Simulation summary

Hf$_{2}$Te$_{3}$ (space group R-3, #148), point defect P$_\text{Te}$, 1/18 substitution by DFT-PBEsol → energy of substitution -0.3 eV
NbRuCo, thin (11-20)-oriented layer, ≈8-Å-thick layer by DFT-HSE06 → average DOS within approximately ±0.2 eV of the Fermi level 0.507 states/eV per atom
CuIn2AsTe2 (space group I-4m2), (100) surface, 4.4 Å film by DFT-PBEsol → surface energy per unit area 0.4 J m-2
Sr2CaGa2Ge2 (space group Immm), neutral Ca-on-Sr antisite, 35-atom cell, from the pure elements by DFT-PBEsol → ΔE$_{f}$ 0.0 eV
(010) BaSi surface (space group Pnma, #62), thickness t = 10.2 Å by MVS → average DOS within approximately ±0.2 eV of the Fermi level 0.792 states/eV per atom
Sc$_{2}$CF$_{2}$ (space group P-3m1, #164) by rVV10 → bulk modulus B$_{0}$ 81 GPa
TiCr$_{2}$Mn (space group F-43m, #216), point defect Mn$_\text{Cr}^{×}$ (next to 4 Cr and 4 Mn), 32 atoms per supercell by DFT-PBEsol → average DOS within approximately ±0.4 eV of the Fermi level 0.707 states/eV per atom
(010) SrLaGa$_{2}$ surface (space group P2$_{1}$/m, #11), thickness t = 6.5 Å by DFT-r2SCAN → average nearest-neighbour interatomic distance 2.875 angstrom, film thickness measured between the outermost atomic centers 4.702 angstrom, smallest interatomic separation 2.528 angstrom
MgHfPt$_{2}$As$_{2}$ (space group I-42d, #122) by mBEEF → average DOS within approximately ±0.4 eV of the Fermi level 0.096 states/eV per atom
(100) Nb$_{2}$Fe surface (space group I4/mcm, #140), thickness t = 12.0 Å by DFT-HSE06 → theoretical band gap 0.0 eV
(010) Al$_{5}$P$_{2}$As$_{2}$Sb surface (space group Cm, #8), thickness t = 4.0 Å by WC → theoretical band gap 1.9 eV
TaNb9 (space group P4/mmm), (101) surface, 6.4 Å film by DFT-HSE06 → vacuum work function 3.5 eV
Ti2AgAl3 (space group P3m1) by PET-OMat-S (machine-learned potential) → modulus of rigidity (Hill average) 32.00 GPa, E$_{Hill}$ 86.00 GPa, elastic constant C$_{11}$ 132.7 GPa, elastic constant C$_{12}$ 77.87 GPa, elastic constant C$_{13}$ 51.07 GPa, elastic constant C$_{33}$ 204.9 GPa
Co$_{2}$Al$_{5}$ (space group P6$_{3}$/mmc, #194), point defect Al$_\text{Co}^{×}$ (6-fold site), 28 atoms per supercell by DFT (LDA) → average DOS within approximately ±0.4 eV of the Fermi level 0.330 states/eV per atom
FeIn$_{3}$ (space group P4$_{2}$/mnm, #136) by DFT-r2SCAN → average volume per atom 21 Å3/atom
Ag$_{3}$SnSe$_{4}$ (space group I-42m, #121), point defect Cu$_\text{Ag}$ (site 2 of 2), 1/12 substitution by DFT-HSE06 → energy of substitution -0.3 eV
SrCa6Mg2 (space group P4/mmm), La substituting for Ca (site 2 of 3), 1 in 24 by DFT-r2SCAN → average DOS within approximately ±0.4 eV of the Fermi level 1.060 states/eV per atom
Cd3SnTe4 (space group Pm-3m) by DFT-HSE06 → theoretical band gap 0.0 eV
laitakarite (Bi$_{4}$Se$_{3}$), point defect Be$_\text{Bi}$ (3-fold site), 1/16 substitution by HSE06+D3(BJ) (remark: doubtful) → net spin magnetisation per cell 0.000 μB, maximum local spin moment 0.000 μB
RuIr$_{8}$, thin (110)-oriented layer, around 12 Å thick, {100} surface in the parent cubic setting by DFT-HSE06 → vacuum work function 5.7 eV
V$_{5}$Pd (space group Cmmm, #65) by DFT-r2SCAN → average volume per atom 13 Å3/atom
FeCoNi$_{4}$S$_{8}$ (space group I-4m2, #119), point defect Bi$_\text{S}$ (next to 1 Co and 3 Ni), 1/16 substitution by HISS+SOC (remark: doubtful: the run may have ended in a false, metastable or unconverged electronic or spin state) → average DOS within approximately ±0.4 eV of the Fermi level 0.289 states/eV per atom
Ti$_{10}$Sn$_{7}$ (space group P-31m, #162) by DFT-PBEsol → theoretical band gap 0.0 eV
(0001) Fe surface (space group R-3m, #166), thickness t = 7.7 Å by DFT (LDA) → average DOS within approximately ±0.2 eV of the Fermi level 1.615 states/eV per atom, spin polarization near E$_{F}$ -0.57 %, maximum local spin moment 0.770 μB
orthorhombic RbK₂Cl₃ (010) surface (space group Immm), thickness t = 12.7 Å by DFT-r2SCAN → ionization energy 6.4 eV
RbMgIrCl$_{6}$ (space group P312, #149), point defect Mg$_\text{i}^{×}$, 27 atoms per supercell by r2SCAN+rVV10 → theoretical max. energy gap near E$_{F}$ 1.534 eV, theoretical E$_{gap}$ (HOMO-LUMO) 1.534 eV
K4In4AsP3 (space group P1) by r2SCAN+D3(BJ) → directionally averaged hole effective mass (harmonic mean) 0.914 m_e, ΔH$_{mix}$ relative to KInP (C2/m) and KInAs (C2/m) 1.177 meV/atom
LiCdHgGaTe$_{4}$ (space group I-4, #82) by PET-MAD-S 1.6 (machine-learned potential) → average volume per atom 33 Å3/atom
MgHfPtPd (space group F-43m), (110) surface, 9.1 Å film by HISS → vacuum work function 4.1 eV
Sc$_{6}$RuTe$_{2}$ (space group P31m, #157), point defect I$_\text{Te}$, 1/6 substitution by DFT-PBEsol → energy of substitution 1.0 eV
V$_{4}$C$_{3}$ (space group Cmmm, #65), point defect Va$_\text{C}^{×}$ (site 1 of 2), 28-atom cell, V-rich growth conditions by PET-OMAD-S (machine-learned potential) → ΔE$_{f}$ 0.8 eV
CrMo3Fe2 (space group Amm2) by DFT-r2SCAN (remark: doubtful) → formation energy 0.2 eV/atom